Simulation summary

Within HSE06, Se on Si's site next to interstitial N in diamond cubic Si [Fd-3m] (remark: shallow levels aren't counted) is found to have a stable charge state for all Fermi levels in the gap of 1 e.
Within HSE06, F on O's site next to La on Hf's site in monoclinic HfO2 [P21/c] (remark: the host may rearrange around F_O–La_Hf(+2)) is found to have a M_tot (q = +2) of 2 Bohr magnetons.
The (010) surface of Sr2AgIrO6 [P-1] (ending in O over O and O, from the bulk band edges) was studied in HSE06, where its ionisation energy equals 6.07 eV.
Within r2SCAN, the (001) surface of hafnium platinum indium antimonide Hf2Pt2InSb [I-42d] (terminated by half a layer of Pt over Hf2InSb) is found to have a scalar surface stress ½ Tr f (positive if tensile) of 1.3 N/m.
Mg on the Cu site (Mg_Cu) in Cu2Ga2Te3S [C2] (in the growth limit that most favours this defect) was studied in r²SCAN+rVV10 with HSE06 band edges, where its ΔHf (EF = E_VBM + Eg/2) equals 1.13 eV.
Within r2SCAN, the (110) surface of YBi12O20 [I23] (ending in Bi over 2 O) is found to have a work function of 4.49 eV.
Within r²SCAN with HSE06 band edges, Li on the Zn site (Li_Zn) in Zn2OS [I-42d] (in the growth limit that most favours this defect) (remark: further charges may be stable) is found to have a ΔEf(q = 0) with the Fermi energy at the VBM of 1.50 eV and a ΔEf(q = -1) with the Fermi energy at the VBM of 2.12 eV.
Within r2SCAN, a neutral vacancy on the Mo sublattice (V_Mo) in Mo2BC [Cmcm] (Mo-rich chemical potential, lattice site 4c, frac. coords. [0, 0.32, 0.25]) is found to have an E_f of 2.04 eV.
Within DD-RSH-CAM, Si on the Ga site (Si_Ga) in calcium gallium sulfide CaGa2S4 [Fddd] (Wyck. 32h, x/a = 0.12, y/b = 0.26, z/c = 0.75) is found to have a (-/+) charge transition level above the VBM of 3.76 eV and a (-/+) charge transition level below the CBM of 0.93 eV.
Within r2SCAN, the (110) surface of Cu2SiSe2S [Cmc21] (terminated by SiSeS over Cu, from the bulk band edges) is found to have an electron affinity χ of 4.07 eV.
Within r²SCAN+rVV10, the (101) surface of AgGaTe2 [P-4m2] (ending in AgGa over Te and, on the other side, ending in Te over Te and AgGa) is found to have a surface energy γ̄ (mean of top and bottom surfaces) of 0.54 J/m² and a half the trace of the mean surface stress tensor (tensile positive) of 0.5 N/m.
Within r²SCAN with HSE06 band edges, N on the S site (N_S) in copper cadmium gallium sulfide CuCdGaS3 [Cm] (Wyckoff position 2a at (0.15, 0, 0.87), chemical potentials most favourable to the defect) (remark: further charges may be stable) is found to have a ΔHf (EF = E_VBM + Eg/2) of 1.81 eV.
A random alloy of ScMg0.5Al0.5 [Pm-3m] was studied in r2SCAN, where its ΔEf equals -0.28 eV per atom.
Within r²SCAN+rVV10 with HSE06 band edges, a vacancy on the Te sublattice (V_Te) in calcium actinium silver telluride CaAcAgTe3 [P21/m] (2e (0.75, 0.25, 0.99)) (remark: further charges may be stable) is found to have an unpaired electron count at charge +2 of 0.00, an unpaired electron count at charge +1 of 1 and an unpaired electron count at charge 0 of 0.00.
Zr on Nd's site in NdSF [P4/nmm] was studied in r²SCAN with HSE06 band edges (remark: further charges may be stable; 4f levels left out), where its (0/+) charge transition level above the VBM equals 2.07 eV and its (0/+) charge transition level below the CBM equals 0.08 eV.
Within r2SCAN, the (110) surface of K2Be(SeO4)2·2H2O [P21/c] (ending in OH (out of O3H3) over H (out of SeH), O (out of O2H), OH (out of O2H), Se (out of SeH), O2H2 (out of O3H3) and 2 O) is found to have a vertical relaxation of surface hydrogen (negative towards the centre of the slab) of -0.79 Å and a vertical relaxation of surface oxygen (negative towards the centre of the slab) of -0.06 Å.
The (010) surface of Sb3AsS6 [Pmc21] (ending in S over Sb, S, S and Sb) was studied in r²SCAN+rVV10, where its scalar surface stress ½ Tr f (positive if tensile) equals 0.6 N/m.
Within r²SCAN with HSE06 band edges, a vacancy on the Se sublattice (V_Se) in Zn2SeS [R3m] is found to have a (0/2+) charge transition level above the VBM of 1.21 eV, a (0/2+) charge transition level below the CBM of 1.41 eV, a (2-/0) charge transition level above the VBM of 2.41 eV and a (2-/0) charge transition level below the CBM of 0.20 eV.
Ca on the La site next to N on the O site (Ca_La–N_O) in rhombohedral LaAlO3 [R-3c] was studied in PBE0 (remark: Ca_La–N_O(+5) may not be converged), where its binding energy of the complex for Ca_La^• + N_O^•••• ⇌ (Ca_La-N_O)^••••• (isolated defects minus complex) equals 2.17 eV.
A Sn antisite on the Mg site (Sn_Mg) in silver magnesium tin sulfide Ag2MgSnS4 [P-42m] (in the growth limit that most favours this defect) was studied in r²SCAN with HSE06 band edges (remark: further charges may be stable), where its ΔEf(q = +2) with the Fermi energy at the VBM equals -0.56 eV, its ΔEf(q = +1) with the Fermi energy at the VBM equals 0.22 eV and its ΔEf(q = 0) with the Fermi energy at the VBM equals 1.08 eV.
The (100) surface of AgVP2O7 [P21/c] (terminated by O over O and P) was studied in r²SCAN+U, where its vertical relaxation of surface oxygen (negative towards the centre of the slab) equals -0.06 Å.
Within r2SCAN, a neutral vacancy on the Fe sublattice (V_Fe) in Mn-Fe-Al compound Mn2FeAl3 [P4/mmm] (in the iron-rich limit) is found to have an unrelaxed defect formation energy of 1.06 eV and a change in total magnetization of 3.9 Bohr magnetons.
Ru on the Sn site (Ru_Sn) in rutile SnO2 (in the growth limit that most favours this defect) was studied in r²SCAN with HSE06 band edges, where its ΔEf(q = +2) with the Fermi energy at the VBM equals -1.67 eV, its ΔEf(q = +1) with the Fermi energy at the VBM equals -1.27 eV, its ΔEf(q = 0) with the Fermi energy at the VBM equals 0.42 eV and its ΔEf(q = -1) with the Fermi energy at the VBM equals 3.82 eV.
The (001) surface of Zn2Sn2Sb3As [C2] (ending in half a plane of Sb over Zn) was studied in r²SCAN+rVV10, where its vertical relaxation of surface antimony (negative towards the centre of the slab) equals -0.15 Å.